Calculated properties

| Crystal | Space group | Case | Theory | Remark | Result |
|---|---|---|---|---|---|
| a-SiO2 with 4.1 surface OH sites per nm² | - | band of the antisymmetric C-H stretch of CH3 bonded to Si (6 modes per cell) at the reacting site after the step O-H* + SiMe3(OEt) → O-SiMe3* + EtOH, 1.5 nm² cell | PBEsol | such values missed their lab check in r2SCAN+rVV10; one small patch, and a learned potential made the glass; the product may have lower forms | intensity-weighted average harmonic wavenumber 3041 cm-1 |
| gas-phase reaction Si(CF3)(OMe)3 → Si(CF3)(OMe)2 + OMe | - | - | a collision-limit estimate on CCSD(T)//PBE0-D3(BJ) | not checked against measurements | log10 of the upper-bound first-order rate constant (s⁻¹) in the high-pressure limit at 200 °C -37.8; log10 of the upper-bound first-order rate constant (s⁻¹) in the high-pressure limit at 300 °C -27.7; log10 of the upper-bound first-order rate constant (s⁻¹) in the high-pressure limit at 400 °C -20.6 |
| Si-Si cleavage reaction between F⁻(aq) and the SiH(OH)2-SiH3 cluster model of silicon | - | 3 further explicit waters, etchant at 1 mol/L, associative path | ωB97M-V/SMD//B3LYP-D4 | this method missed its lab check; the change with temperature is unreliable | largest free energy barrier at 80 °C measured from the reactants or any preceding minimum 51.1 kJ/mol; common logarithm of the transition-state theory (TST) rate per bond per second in 1 molar etchant at 80 °C 5.3 |
| electron-impact ion-pair formation from gas-phase BiCl3 giving BiCl2⁺ and Cl⁻ | - | - | PBE0-D3(BJ)//ωB97X-D3(BJ) | not checked against measurements | thermochemical reaction threshold ΔE(0 K) 7.92 eV |
| Ir | Fm-3m, #225 | Se_Ir at the ISF on the (111) plane | r2SCAN | this method missed its lab check; a lower structure may be missing | Δγ per 1% of sites (dilute random solution estimate) -32.8 mJ/m² |
| PtAl | P2_13, #198 | free-standing (100) nanofilm (thickness 1.46 nm), 12 atomic layers, both faces Al/Pt-terminated and cut 0.92 Å above the next Al/Pt layer, 300 K, current along the more conductive in-plane <100> axis, by projection on atomic spheres | r2SCAN | - | ballistic conductance projected onto layer 7 from the top (Al + Pt), normalized to the total 6.2 %; ballistic conductance projected onto layer 8 from the top (Al + Pt), normalized to the total 7.1 %; ballistic conductance projected onto layer 9 from the top (Al + Pt), normalized to the total 8.3 %; ballistic conductance projected onto layer 10 from the top (Al + Pt), normalized to the total 8.0 %; ballistic conductance projected onto layer 11 from the top (Al + Pt), normalized to the total 12.1 %; ballistic conductance projected onto layer 12 from the top (Al + Pt), normalized to the total 11.8 % |
| palladium ad-atom on a single freestanding sheet of 2H-phase MoS2 | - | - | r2SCAN+rVV10 | not checked against measurements | binding energy of the free neutral atom to the sheet (positive if bound) 2.65 eV |
| W | Im-3m | free-standing 3.01 nm thick (100) film, 19 atomic layers, 300 K, current along [001] | RPBE on rescaled r2SCAN geometries | not checked against measurements | width-normalized ballistic conductance at ΔE_F = -0.2 eV 24.5 G₀/nm; width-normalized ballistic conductance at ΔE_F = -0.1 eV 25.8 G₀/nm; width-normalized ballistic conductance at ΔE_F = +0.1 eV 27.1 G₀/nm; width-normalized ballistic conductance at ΔE_F = +0.2 eV 26.6 G₀/nm |